PET-OMAD-S (machine-learned potential) run on ordered Ge1.5Si1.5N4 in R-3m, #166 finished: elastic constant C44 = 188.5 GPa, Poisson's ratio (Voigt–Reuss–Hill average) = 0.188, empirically predicted hardness HV = 31.84 GPa, aggregate compressional wave velocity VP = 10.10 km/s, transverse elastic wave velocity in the polycrystal = 6.258 km/s, Debye temperature from elastic wave velocities = 983.1 K
MACE-MPA-0 (machine-learned potential) run on Sc4InN5 in R-3m finished: elastic constant C44 = 110.0 GPa
SevenNet-l3i5 (machine-learned potential) run on RuNiSi4 in P4/mmm, #123 (remark: doubtful: it relaxed to a cell whose proportions differ from the given one's by over 8%) finished: elastic constant C44 = 49.71 GPa, Poisson's ratio (Voigt–Reuss–Hill average) = 0.423, aggregate compressional wave velocity VP = 6.101 km/s, transverse elastic wave velocity in the polycrystal = 2.227 km/s, Debye temperature from elastic wave velocities = 310.9 K
MACE-MPA-0+D3(BJ) (machine-learned potential) run on InGaSSe in R3m finished: elastic constant C44 = 13.95 GPa, Poisson's ratio (Voigt–Reuss–Hill average) = 0.257
PET-OMAD-S (machine-learned potential) run on HfMoN2 in P-6m2, #187 finished: elastic constant C44 = 131.5 GPa, Poisson's ratio (Voigt–Reuss–Hill average) = 0.308, aggregate compressional wave velocity VP = 6.153 km/s, transverse elastic wave velocity in the polycrystal = 3.239 km/s, Debye temperature from elastic wave velocities = 492.0 K
PET-OMAD-S (machine-learned potential) run on HfTiN2 in P4/nmm finished: elastic constant C44 = 106.6 GPa, Poisson's ratio (Voigt–Reuss–Hill average) = 0.249, aggregate compressional wave velocity VP = 6.654 km/s, transverse elastic wave velocity in the polycrystal = 3.845 km/s, Debye temperature from elastic wave velocities = 580.5 K
GFN1-xTB (tight binding) run on ordered InP0.8As0.2 in R3m, #160 finished: elastic constant C44 = 19.62 GPa
EAM (force field) run on Ni3Au2 in R-3m, #166 finished: elastic constant C44 = 37.59 GPa
MACE-MPA-0 (machine-learned potential) run on HfVO4 in P-421m, #113 finished: elastic constant C44 = 89.28 GPa, Poisson's ratio (Voigt–Reuss–Hill average) = 0.308, aggregate compressional wave velocity VP = 6.804 km/s, transverse elastic wave velocity in the polycrystal = 3.581 km/s, Debye temperature from elastic wave velocities = 527.5 K
MACE-MPA-0 (machine-learned potential) run on LiBaGaP2 in I-4m2, #119 finished: elastic constant C44 = 16.32 GPa, Poisson's ratio (Voigt–Reuss–Hill average) = 0.285, aggregate compressional wave velocity VP = 4.245 km/s, transverse elastic wave velocity in the polycrystal = 2.328 km/s, Debye temperature from elastic wave velocities = 276.0 K
MACE-MPA-0 (machine-learned potential) run on CrTaC2 in R-3m, #166 finished: elastic constant C44 = 161.7 GPa, Poisson's ratio (Voigt–Reuss–Hill average) = 0.267, aggregate compressional wave velocity VP = 6.648 km/s, transverse elastic wave velocity in the polycrystal = 3.747 km/s, Debye temperature from elastic wave velocities = 581.6 K
PET-OMAD-S (machine-learned potential) run on ordered CsZnCl1.5Br1.5 in P-6m2, #187 finished: elastic constant C44 = 2.70 GPa, highest Gamma-point phonon wavenumber of the calculated cell = 250.6 cm^-1